Computed values

C24H28B2CaN16O2 [P-1, #2] was studied in r2SCAN+rVV10, where its distance to the convex hull equals 175 meV/atom, its energy of cohesion equals 5.00 eV atom⁻¹ and its density equals 1.43 g/cc.
C12H30I4N2 [C2/m, #12] was studied in r2SCAN+rVV10, where its distance to the convex hull equals 84 meV/atom, its energy of cohesion equals 3.90 eV atom⁻¹, its density equals 2.21 g/cc and its SOC-corrected formation energy equals -0.189 eV atom⁻¹.